DFT results

r²SCAN predicts that P replacing Al at the coincidence heterointerface of RuAl(110) and the Ta-terminated (0001) face of WC-prototype TaN (site of lowest segregation energy, one solute atom per 1.51 nm², near-coincidence match of 6:10 surface cells, in-plane rotation 24.7°, misfit accommodated by straining TaN 1.6% and -0.5%) (remark: an idealized interface, with no sites tried inside the TaN) has a shortest P-Ru distance from the solute of 2.26 angstrom, a shortest P-Ta distance from the solute of 2.51 angstrom, a shortest P-Al distance from the solute of 2.84 angstrom, a q_Bader of the P solute of -0.51 e and a Voronoi atomic volume of segregated P of 12.7 Å³.